Calculated properties

fluorine substituting for oxygen in amorphous InGaZnO4 with a low density of 5.24 g/cm³ (threefold O site in the pristine host, with Zn at 2.00 Å and In at 2.04 and 2.05 Å) was studied in DFT-HSE06 (remark: a learned potential made the glass; not checked against measurements; one site in one model), where its transition level below conduction band (+1/-1) equals -0.50 eV.